Computed values

1. BaSr3Bi2O [Immm, no. 71]: PBEsol+D3 direction-averaged hole mass m_h (harmonic mean) 0.171 mₑ, Voigt–Reuss–Hill shear modulus 24.00 GPa, Hill Young's modulus E_H 60.35 GPa, maximum phonon frequency at Γ (simulation cell) 304.1 cm⁻¹, VRH Poisson's ratio 0.257, isotropic aggregate V_P 3.433 km s⁻¹
2. MgSc2O [R3m, no. 160]: LDA V/N 16.4 A^3/atom
3. copper gallium sulfide [Cc, no. 9]: PBEsol (remark: doubtful: it relaxed to a cell whose proportions differ from the given one's by over 8%) θ_D from the mean sound velocity 368.4 K; vs observed: CuGaS2 (I-42d): Debye temperature 356 K (T to 0 K limit)
4. TiAgAl2 [Fm-3m, no. 225]: EAM (force field) elastic stiffness constant C11 77.74 GPa, elastic stiffness constant C12 81.79 GPa, elastic stiffness constant C44 43.68 GPa
5. Mg2Ga2O5 [R3m, no. 160]: vdW-DF-cx electron effective mass m* 0.26 mₑ
6. herzenbergite (tin monosulfide): HSE06 calculated electronic band gap 1.35 eV; vs observed: band gap 1.1 eV (herzenbergite, indirect)
7. Rb2YScSe4 [P2/m, no. 10], uniaxial strain ∥ [001]: +1.2%: GW (G0W0 from PBEsol) calculated smallest direct gap 3.014 eV
8. BaCaAu2Ag2 [C2/m, no. 12]: vdW-DF-cx electronic DOS in a window of about ±0.4 eV centered on the Fermi energy 0.358 states/eV per atom
9. RbMoSeO6 [P312], +2% uniaxial strain along [11-20]: r²SCAN electronic DOS in a window of about ±0.2 eV centered on the Fermi energy 0.189 states/eV per atom, strain energy per atom 1.580 meV per atom, uniaxial tensile stress (negative in compression) 2.168 GPa
10. Na3As-type sodium antimonide: HSE06 calculated smallest direct gap 1.088 eV; vs observed: band gap 1.1 eV (hexagonal, Na3As type, n-type)
11. ordered CdS0.25Te0.75 [R3m, no. 160]: PET-OMat-S (machine-learned potential) Tr(κ_L)/3 at 300 K 2.984 W m-1 K-1, κ_lat ⊥ c at 300 K 3.153 W m-1 K-1, c-axis lattice thermal conductivity at 300 K 2.648 W m-1 K-1, average κ_L at 300 K (isotopically pure) 3.013 W m-1 K-1
12. TiTaAl6 [C2/m]: PBEsol θ_D from the mean sound velocity 579.5 K
13. ZrNbTa2Ge2 [P4mm, no. 99]: LDA V/N 17.1 A^3/atom
14. YCuO3 [R-3c, no. 167]: MACE-MPA-0 (machine-learned potential) (remark: doubtful: the cell is unstable against strain in DFT) elastic stiffness constant C11 139.4 GPa, elastic stiffness constant C12 303.7 GPa, elastic stiffness constant C13 114.7 GPa, elastic stiffness constant C33 241.1 GPa, elastic stiffness constant C44 44.80 GPa
15. ordered Ga0.2Al0.8Sb [Imm2, no. 44]: r²SCAN lowest zone-center optical phonon frequency (negative if imaginary) 53.45 cm⁻¹, Tr(κ_L)/3 at 300 K 38.03 W m-1 K-1, average κ_L at 300 K (isotopically pure) 38.89 W m-1 K-1
16. GaAl2N3 [Immm, no. 71], biaxial ε_∥ = -0.75%, (010) plane: r²SCAN strain energy per atom 1.497 meV per atom, average in-plane stress (tensile positive) -3.566 GPa